ωB97X-D3(BJ) predicts that gaseous Fe(C2Me2)(CO)4⁻ (doublet, in loosely held pieces, anion of: (2-butyne)tetracarbonyliron) has a ZPE correction of 3.221 eV.

ωB97X-D3(BJ) gives gaseous Si(OMe)3(acac)⁺ (doublet, cation of: (acetylacetonato)trimethoxysilane) a ZPE correction of 6.605 eV.